Q: What does r2SCAN+rVV10 give for Cs3SrGe2Cl9 (#164)?
A: The density of states effective mass for electrons is 0.63 m₀, the conduction-band effective DOS at 300 K is 1.3e+19 cm⁻³, the energy separation to the next conduction band is 0.08 eV, the hole effective mass mp* is 0.53 m₀, the mh* (DOS) is 0.49 m₀ and the valence-band effective DOS at 300 K is 8.7e+18 cm⁻³.

Task: estimate the r2SCAN+U result for Mg30MnNbO32 (P4/mmm).
Answer: density of states effective mass for electrons 0.31 m₀, conduction-band effective DOS at 300 K 4.2e+18 cm⁻³, ΔE to next CB (same spin) 1.01 eV, ΔE from CBM to opposite-spin CBM 0.02 eV, mh* (DOS) 19 m₀ and valence-band effective DOS at 300 K 2.1e+21 cm⁻³

Task: estimate the DFT (r2SCAN) result for elpasolite-type K2NaGaF6 (#225).
Answer: density of states effective mass for electrons 0.56 m₀, conduction-band effective DOS at 300 K 1e+19 cm⁻³, energy separation to the next conduction band 3.46 eV, hole effective mass mp* 5.4 m₀, mh* (DOS) 18 m₀ and valence-band effective DOS at 300 K 1.8e+21 cm⁻³

Task: estimate the r2SCAN+rVV10 result for SnP2Se3S3 (#146).
Answer: density of states effective mass for electrons 0.37 m₀, conduction-band effective DOS at 300 K 5.8e+18 cm⁻³, energy separation to the next conduction band 1.97 eV, hole effective mass mp* 0.85 m₀, mh* (DOS) 3.6 m₀ and valence-band effective DOS at 300 K 1.7e+20 cm⁻³

Q: What does DFT (r2SCAN) give for Ca4O3F2 (#12)?
A: The density of states effective mass for electrons is 0.57 m₀, the conduction-band effective DOS at 300 K is 1.1e+19 cm⁻³, the energy separation to the next conduction band is 1.05 eV, the hole effective mass mp* is 2.7 m₀, the mh* (DOS) is 5.2 m₀ and the valence-band effective DOS at 300 K is 3e+20 cm⁻³.

Task: estimate the r2SCAN+rVV10 result for Na2CeAcS4 (P2/m).
Answer: density of states effective mass for electrons 7.2 m₀, conduction-band effective DOS at 300 K 4.8e+20 cm⁻³, ΔE to next CB (same spin) 0.02 eV, ΔE from CBM to opposite-spin CBM 0.13 eV, mh* (DOS) 16 m₀ and valence-band effective DOS at 300 K 1.6e+21 cm⁻³

Task: estimate the r2SCAN+rVV10 result for Rb3LiPu2Se6 (#12).
Answer: density of states effective mass for electrons 8.1 m₀, conduction-band effective DOS at 300 K 5.7e+20 cm⁻³, ΔE to next CB (same spin) 0.02 eV, ΔE from CBM to opposite-spin CBM 1.64 eV, hole effective mass mp* 7.9 m₀ and mh* (DOS) 7.4 m₀

Task: estimate the r2SCAN+rVV10 result for K3PmEr2Te6 (#12).
Answer: density of states effective mass for electrons 1.4 m₀, conduction-band effective DOS at 300 K 4e+19 cm⁻³, energy separation to the next conduction band 0.22 eV, hole effective mass mp* 0.52 m₀, mh* (DOS) 0.98 m₀ and valence-band effective DOS at 300 K 2.5e+19 cm⁻³